- Co4Ni (Immm): r2SCAN density of states within about 0.2 eV of the Fermi energy 0.864 states/eV per atom, spin polarization ratio near the Fermi energy -68.11 %, largest single-site spin moment (m_max) 1.966 μ_B
- Co₃InN (Pm3̄m, no. 221): rMS-RPBEl density of states within about 0.2 eV of the Fermi energy 0.391 states/eV per atom, spin polarization ratio near the Fermi energy -56.33 %, largest single-site spin moment (m_max) 1.082 μ_B
- La₄Pd₂Zn₂BC (I4/mmm, no. 139), -1.2% uniaxial strain along [100]: r2SCAN density of states within about 0.2 eV of the Fermi energy 0.580 states/eV per atom, strain energy per atom 0.563 meV/atom, uniaxial stress σ (positive in tension) -0.627 GPa
- YGaH₆ (R3̄m, no. 166), +2% biaxial strain in the (0001) plane, other dimensions held: SCAN+rVV10 density of states within about 0.2 eV of the Fermi energy 0.069 states/eV per atom, strain energy per atom 3.393 meV/atom, avg. in-plane stress (+ = tension) 3.743 GPa
- Y6Al2C (Fm-3m): PBEsol density of states within about 0.2 eV of the Fermi energy 0.656 states/eV per atom, VRH shear modulus G 45.39 GPa, E_VRH 109.8 GPa, elastic stiffness coefficient c11 116.0 GPa, elastic stiffness coefficient c12 36.33 GPa, elastic stiffness coefficient c44 49.52 GPa
- AgSn2 (Fm-3m), +1.6% biaxial strain in the (111) plane: r2SCAN density of states within about 0.2 eV of the Fermi energy 0.463 states/eV per atom, ⟨vF⟩ 10.61 10⁵ m/s, avg. in-plane stress (+ = tension) -0.160 GPa
- Mg₂Ge (P4/nmm, no. 129): PBEsol density of states within about 0.2 eV of the Fermi energy 0.286 states/eV per atom, Drude ħω_p (rms average over x, y and z) 4.486 eV, Drude ħω_p (ab-plane component) 5.024 eV, ħω_p,c 3.144 eV, directionally averaged resistivity–mean free path product 18.73 10⁻¹⁶ Ω m², in-plane ρλ product 15.23 10⁻¹⁶ Ω m²
- TiAl (P2₁/m, no. 11): MS-B86bl density of states within about 0.2 eV of the Fermi energy 0.957 states/eV per atom
- Ti2PtPdCu2Al2 (P-4m2): WC density of states within about 0.2 eV of the Fermi energy 0.477 states/eV per atom
- NiAl (P6₃/mmc, no. 194): HSE06 density of states within about 0.2 eV of the Fermi energy 0.261 states/eV per atom, ⟨vF⟩ 10.07 10⁵ m/s
- TaNbNi (Fmmm, no. 69): r2SCAN density of states within about 0.2 eV of the Fermi energy 0.982 states/eV per atom, Drude ħω_p (rms average over x, y and z) 3.927 eV, directionally averaged resistivity–mean free path product 10.05 10⁻¹⁶ Ω m²
- Ga2AlAs3 (P-3m1): LDA density of states within about 0.2 eV of the Fermi energy 0.488 states/eV per atom
- La₂CCl (R3̄m, no. 166): LAK density of states within about 0.2 eV of the Fermi energy 0.418 states/eV per atom, ⟨vF⟩ 4.624 10⁵ m/s
- LaFe₂C₂ (I4/mmm, no. 139), +1.5% biaxial strain in the (001) plane: revTPSS density of states within about 0.2 eV of the Fermi energy 0.662 states/eV per atom
- BaZn₂Ge₂ (Fmmm, no. 69): HSE06 density of states within about 0.2 eV of the Fermi energy 0.163 states/eV per atom
- Ir₂PdGa (P4/mmm, no. 123): OFR2 density of states within about 0.2 eV of the Fermi energy 0.754 states/eV per atom, ⟨vF⟩ 3.621 10⁵ m/s
- L12 Fe₃Pt (Pm3̄m, no. 221), -1.2% biaxial strain in the (110) plane: r2SCAN density of states within about 0.2 eV of the Fermi energy 0.831 states/eV per atom, ⟨vF⟩ 3.237 10⁵ m/s, spin polarization ratio near the Fermi energy -74.80 %, largest single-site spin moment (m_max) 3.102 μ_B, strain energy per atom -1.553 meV/atom, avg. in-plane stress (+ = tension) 0.506 GPa; vs expt.: unstrained Fe3Pt (Cu3Au type, Pm-3m): ordered moment 2.7 μB (for Fe, 4.2 K, atomically ordered)
- Ta4RuCo (I422): r2SCAN density of states within about 0.2 eV of the Fermi energy 0.869 states/eV per atom, VRH shear modulus G 65.84 GPa, E_VRH 180.6 GPa, elastic stiffness coefficient c11 338.7 GPa, elastic stiffness coefficient c12 213.2 GPa, elastic stiffness coefficient c13 157.7 GPa
- Ti₂NbV₂Fe (C2/m, no. 12), -1.5% biaxial strain in the (100) plane: HSE06 (remark: doubtful: the average over energy may be far from the value at the Fermi level itself, and can even change the other way) density of states within about 0.2 eV of the Fermi energy 0.460 states/eV per atom
- V₇Cu (Im3̄m, no. 229): r2SCAN+SOC density of states within about 0.2 eV of the Fermi energy 1.301 states/eV per atom
- InHgBi2P2 (Pm): r2SCAN density of states within about 0.2 eV of the Fermi energy 0.370 states/eV per atom
- BaPdHgIn (R3m, no. 160): HSEsol density of states within about 0.2 eV of the Fermi energy 0.471 states/eV per atom, ⟨vF⟩ 5.724 10⁵ m/s, VRH shear modulus G 13.91 GPa, E_VRH 38.08 GPa, elastic stiffness coefficient c11 88.22 GPa, elastic stiffness coefficient c12 61.46 GPa
- WPtCd (P4/nmm, no. 129): r2SCAN density of states within about 0.2 eV of the Fermi energy 0.419 states/eV per atom
- Nb₂SnS₆ (P3̄m1, no. 164): mBEEF density of states within about 0.2 eV of the Fermi energy 0.475 states/eV per atom